Task: estimate the r2SCAN meta-GGA result for an O atom (bonded to 1 In and 2 Ga; 2.84 Å from the defect) at interstitial H (charge -1; as H on metal; nearest metals Ga at 1.6 Å, Zn at 2.2 Å, Zn at 2.6 Å, Ga at 3.1 Å and Ga at 3.2 Å) in amorphous In-Ga-Zn oxide (In:Ga:Zn = 1:2:1) (remark: such values missed their lab check; a learned potential made the glass; usually not the lowest form at this charge; includes a lasting rearrangement of the glass).
Answer: quadrupole coupling C_Q of ¹⁷O 5.07 MHz and field-gradient asymmetry η 0.65

Q: What does r2SCAN meta-GGA give for Ni substitutional for Cu at the θ-CuAl$_2$ (211) twin boundary (solute concentration at the boundary of 1 atom/0.74 nm²) (remark: not checked against measurements)?
A: The segregation energy from a substitutional site in bulk CuAl2 (negative if bound) (most stable site) is -0.18 eV.

Task: estimate the harmonic transition-state theory on RPBE//rev-vdW-DF2 result for the conversion of adsorbed Ti(N(CH$_3$)$_2$)2(NH$_3$)Cl$_2$ into adsorbed Ti(N(CH$_3$)$_2$)2(NH$_3$)Cl plus adsorbed Cl on the (100) surface of TiN terminated by both N and Ti.
Answer: log10 of the forward rate constant in s⁻¹ (200 °C) 3.2, log10 of the forward rate constant in s⁻¹ (300 °C) 4.8 and log10 of the forward rate constant in s⁻¹ (400 °C) 5.9

Task: estimate the r²SCAN + T-matrix and Boltzmann transport result for chlorine at an interstitial site in wurtzite GaN (charge state +1, free-carrier scattering neglected, directionally averaged) (remark: this method missed its lab check on dopants that give free carriers; the defect's scattering is probably a little low).
Answer: threshold defect concentration (lowering the lattice thermal conductivity at 300 K by 10%) 1.8e+18 cm⁻³ and threshold defect concentration (lowering the lattice thermal conductivity at 300 K by 50%) 3.1e+19 cm⁻³

Q: What does optB88-vdW//rev-vdW-DF2 give for the reaction HCHO* → HCO* + H* on Ru(0001) precovered with 2.9 PF3 per nm² (1.02 nm² cell) (remark: the same calculation in rev-vdW-DF2 missed its lab check on clean surfaces' barriers)?
A: The activation barrier from the adsorbed reactant is 0.27 eV, the reverse activation barrier from the separately adsorbed products is 0.53 eV and the energy of the transition state less that on the clean surface, both relative to the gas is 0.00 eV.

Q: What does B3LYP-D4/C-PCM give for the fourth intermediate in the aqueous cleavage of the B-N bond of B(NH2)(OH)-NHB(NH2)2 (a cluster model of boron nitride) by water (3 further explicit waters, in pure water, associative path; at this point: adduct)?
A: The B-N distance (bond to the leaving group) is 1.671 Å.

Task: estimate the rev-vdW-DF2 result for the band of the rock of CH3 bonded to C (mixed with the rock of CH2 bonded to C and N; the 2nd highest in wavenumber of 3 such; one mode per cell) at the reacting site after the step Ge-H* + Hf(NEtMe)4 → Ge-Hf(NEtMe)3* + HNEtMe on H-terminated Ge(100)-(2×1) (one H per dimer atom) (in-plane cell area of 1.3 nm²) (remark: the product may have lower forms).
Answer: harmonic wavenumber 771 cm-1

Task: estimate the r2SCAN meta-GGA result for an In atom (bonded to 6 O; 2.71 Å from the defect) at interstitial H (charge +1; as a hydroxyl; nearest metals In at 2.6 Å, In at 2.7 Å, In at 2.7 Å, Ga at 2.8 Å and In at 3.0 Å) in a-InGaZnO (In:Ga:Zn = 3:2:1) (remark: not checked against measurements; a learned potential made the glass; without the cell's charged background, about 0.2 eV higher per unit of positive charge; with the core hole its sign may differ).
Answer: initial-state In 1s binding-energy shift (relative to its element's mean in the defect-free film) 0.10 eV and initial-state In 1s binding-energy shift (relative to the same atom without the defect) 0.19 eV